r2SCAN+rVV10 predicts that the band of the twist of SiH2 bonded to two Si (mixed with the motion of the slab's own bonds; one mode per cell) at the reacting site before the step SiH2* → Si* + H2(g) (bridging the two atoms of one dimer (Si and Si)) on Si(001)-2×1 without spectator adsorbates (computational cell 2.4 nm² in area) (remark: not checked against measurements; this method's intensities are noisy on Si and Ge, and weak ones by twofold or more) has an absolute IR intensity A per cell (E-field perpendicular to the surface) of 0.0 km/mol.
PBEsol gives the band of the bend of OH bonded to Hf and Si (mixed with the torsion of OH bonded to Si; the lower in wavenumber of 2 such; one mode per cell) at the reacting site before the step O-H* + (O)2HfCl2* → (O)3HfCl* + HCl (earlier: HfCl4 binds at O-H and loses Cl as HCl, then the grafted group loses Cl as HCl to another O-H) on amorphous SiO2 surface with 4.1 OH groups per nm² (computational cell 1.5 nm² in area) (remark: not checked against measurements; one small patch, and a learned potential made the glass; less sure, as it couples to atoms that were held) an absolute IR intensity A per cell (E-field perpendicular to the surface) of 13 km/mol.